Simulation summary

the splitting of surface-bound MoO(NH)Cl₃ into surface-bound MoO(NH)Cl₂ and one chlorine adatom on the (001) face of beta-Mo₂N terminated by molybdenum and nitrogen was studied in rev-vdW-DF2, where its Mo-Cl separation at the saddle point for the dissociating bond equals 3.12 Å, its modulus of the imaginary harmonic frequency of the transition structure on a rigid slab equals 71 1/cm, its net Bader charge of the adsorbate at the transition state equals -1.69 e and its ZPE correction to Ea,fwd equals -0.01 eV. Cl atom transfer from adsorbed MoCl₄ to the Si-terminated (112) surface of tetragonal MoSi₂, leaving MoCl₃* was studied in rev-vdW-DF2 (remark: the barrier may be too low, as DFT didn't follow the whole path; it probably has a faster way to split), where its Mo-Cl separation at the saddle point for the dissociating bond equals 3.06 Å, its modulus of the imaginary harmonic frequency of the transition structure on a rigid slab equals 66 1/cm, its net Bader charge of the adsorbate at the transition state equals -1.44 e and its ZPE correction to Ea,fwd equals -0.01 eV.